Ba2HfTaO6 (No. 225) was studied in G0W0@r2SCAN, where its Fermi-level band narrowing in r2SCAN-based single-shot GW equals 9 %, its occupied band width W_occ (G0W0 starting from r²SCAN) equals 0.63 eV and its quasiparticle residue ZF at the Fermi surface in G₀W₀ starting from r2SCAN equals 0.64. hafnium tritelluride (No. 11) was studied in G0W0@r2SCAN, where its Fermi-level band narrowing in r2SCAN-based single-shot GW equals -9 %, its occupied band width W_occ (G0W0 starting from r²SCAN) equals 6.03 eV and its quasiparticle residue ZF at the Fermi surface in G₀W₀ starting from r2SCAN equals 0.71. Within G0W0@r2SCAN, HgCd4O5 (I4/m) is found to have a Fermi-level band narrowing in r2SCAN-based single-shot GW of -19 %, an occupied band width W_occ (G0W0 starting from r²SCAN) of 4.72 eV and a quasiparticle residue ZF at the Fermi surface in G₀W₀ starting from r2SCAN of 0.66. ZnIn3N4 (No. 215) was studied in G0W0@r2SCAN, where its Fermi-level band narrowing in r2SCAN-based single-shot GW equals 3 %, its occupied band width W_occ (G0W0 starting from r²SCAN) equals 5.92 eV and its quasiparticle residue ZF at the Fermi surface in G₀W₀ starting from r2SCAN equals 0.60. Within G0W0@r2SCAN, KSr3Ti2Ta2O12 (No. 166) is found to have a Fermi-level band narrowing in r2SCAN-based single-shot GW of 7 %, an occupied band width W_occ (G0W0 starting from r²SCAN) of 0.35 eV and a quasiparticle residue ZF at the Fermi surface in G₀W₀ starting from r2SCAN of 0.56. Within G0W0@r2SCAN, SbS2 (No. 227) is found to have a Fermi-level band narrowing in r2SCAN-based single-shot GW of 0.00 %, an occupied band width W_occ (G0W0 starting from r²SCAN) of 6.62 eV and a quasiparticle residue ZF at the Fermi surface in G₀W₀ starting from r2SCAN of 0.66.